formula	space group	system	method	remark	result	experimental value
ThHg<sub>2</sub>Sn	P4/mmm	(110) slab	r²SCAN	-	surface energy 0.86 J/m^2	-
Ti<sub>3</sub>Mn<sub>2</sub>Ag	P4/mmm	-	PBEsol+DMFT at 600 K with a fixed double counting, paramagnetic	-	E<sub>g</sub> (DMFT, paramagnetic) 0.0 eV; DMFT mass enhancement 1.22; DMFT electronic specific heat coefficient per formula unit 13.7 mJ/(mol K²); maximum DMFT instantaneous local moment √⟨m_z²⟩ 1.84 μ_B; largest long-lived local moment along one axis in paramagnetic DMFT 0.19 μ_B	-
V<sub>4</sub>O<sub>9</sub>	Pnma	-	r²SCAN	-	E<sub>form</sub> -2.55 eV/atom	-
scheelite-type BaMoO4	I41/a	-	r2SCAN+U	-	mass density 4.91 g/cm³; decomposition energy (negative if stable) -113 meV atom⁻¹	density = 4.975 g/cm³ (scheelite)
Cu2NiSiO5	C2/m	-	r2SCANh	-	calculated smallest valence-to-conduction band separation at the same k-point 2.70 eV; mass density 4.86 g/cm³; decomposition energy (negative if stable) 21 meV atom⁻¹	-
Sc4AuAl3	P4/mmm	(103) surface	r²SCAN	-	surface energy 1.38 J/m^2	-
ZrFe<sub>4</sub>Ge<sub>2</sub>	Pnnm	-	r²SCAN	-	E<sub>form</sub> -0.27 eV/atom	-
CaBeSbH	P3m1	-	r²SCAN	-	magnetization M 0.00 μB/atom	-
Li<sub>2</sub>BiTe<sub>3</sub>	P-1	(001) slab	r²SCAN	-	surface energy 0.20 J/m^2	-
AlGeTe	R-3m	-	r2SCAN+rVV10	-	G-modulus 21 GPa; Young's modulus E 52 GPa	-
MnOs	Pmma	(011) slab	r²SCAN	-	electron work function 4.59 eV	-
CaCoSi<sub>2</sub>	Cmcm	(100) slab, ISPIN = 1	r²SCAN	-	electron work function 3.89 eV	-
Ti<sub>3</sub>RhC<sub>2</sub>	P6<sub>3</sub>/mmc	(10-10) slab	LDA	-	electron work function 4.52 eV	-
FeScW<sub>2</sub>O<sub>8</sub>	P-1	-	r2SCAN+U	-	E<sub>form</sub> -2.46 eV/atom	-
Li<sub>2</sub>CaI<sub>4</sub>	C2/m	-	r2SCAN+rVV10	-	V/N 35.7 A^3/atom	-
Fe3B2	P4/mbm	compare: mixture	RPBE	-	volume V from the Hammer–Hansen–Nørskov functional (RPBE) 8.97 A^3/atom; energy of formation E<sub>f</sub> at the RPBE level -0.277 eV/atom; maximum local magnetic moment (RPBE) 2.26 μ_B	-
AuSb	Fm-3m	-	the relaxation of a second structure type (r2SCAN)	-	ΔE<sub>g</sub>^DFT (initial phase → ZB phase) 0.00 eV; relative change in volume on going to the zincblende phase 25.4 %	-
NaAg<sub>4</sub>F<sub>5</sub>	I4/m	-	HSE06	-	calculated smallest valence-to-conduction band separation at the same k-point 1.88 eV	-
La<sub>2</sub>Os	Pnma	(010) slab	r²SCAN	-	electron work function 2.60 eV	-
ErMg<sub>3</sub>Ni<sub>8</sub>	R3m	(11-23) slab, ISPIN = 1	r²SCAN	-	surface energy 1.93 J/m^2	-
NaMgVO4	Cmcm	-	r²SCAN	-	E<sub>form</sub> -2.66 eV/atom	-
Hf<sub>3</sub>SiO<sub>8</sub>	I-42m	-	r²SCAN	-	E<sub>form</sub> -3.57 eV/atom	-
Y<sub>4</sub>Ni<sub>3</sub>C<sub>5</sub>	C2/m	(001) slab, ISPIN = 1	r²SCAN	-	surface energy 1.54 J/m^2	-
Cu<sub>2</sub>GaS<sub>3</sub>	Cc	-	r²SCAN	-	E<sub>form</sub> -0.58 eV/atom	-
TlYTe4	P4/nbm	-	AMSET (on r2SCAN's bands)	-	μ<sub>e</sub> in the photovoltaic cell 127.8 cm² V⁻¹ s⁻¹; hole mobility μ<sub>p</sub> in the solar cell 84.9 cm² V⁻¹ s⁻¹	-
C<sub>6</sub>O<sub>3</sub>N<sub>6</sub>	P2<sub>1</sub>	(10-1) slab	r2SCAN+D4	-	surface energy 0.13 J/m^2	-
RbLiHgS2	I-4m2	-	a fit to the RPA's screening (on r2SCAN's bands)	-	inverse range of the dielectric screening 1.20 Å⁻¹	-
Pm<sub>4</sub>Si<sub>3</sub>	I-43d	(321) slab	r²SCAN	-	surface energy 1.19 J/m^2	-
LiSrRhF<sub>6</sub>	P312	-	r²SCAN	-	V/N 13.8 A^3/atom	-
KGdZn<sub>2</sub>Ge<sub>2</sub>	P6<sub>3</sub>/mmc	-	r²SCAN	the magnetic order is undecided	maximum local moment m<sub>max</sub> 7.11 μ_B; magnetization 0.00 T; absolute spin polarisation at the Fermi level 0.00 %; energy of the lowest non-ferromagnetic order relative to the ferromagnetic state 0.0 meV per magnetic atom	-
Sc3TiO6	R-3	-	r²SCAN	-	mass density 3.97 g/cm³; decomposition energy (negative if stable) 24 meV atom⁻¹; cohesion energy 7.04 eV/atom	-
V<sub>5</sub>Ge	P4<sub>2</sub>/mmc	double counting: fixed, bands: pbesol, kelvin: 600	PBEsol+DMFT at 600 K with a fixed double counting	-	minimum of the magnetic-ion character at the VBM and at the CBM (DMFT, 0 if gapless or if the gap is set by a wide band) 0.00 %	-